Computed values

Crystal, Symmetry, System, Functional, Remark, Result
PtCoPd, "Imm2, No. 44", -, GGA-PBEsol, doubtful, c-axis length 8.126 Å
NbWS2Se2, P-6m2, -1.5% uniaxial strain along [11-20], PBE+D3(BJ), -, c-axis length 12.42 Å; crystal density 7.269 g/cm³; mean distance to the closest neighbouring atom 2.493 Å; minimum first-shell coordination distance d_min of Nb 2.561 Å; maximum first-shell bond length around niobium 2.570 Å; average lateral strain 0.324 %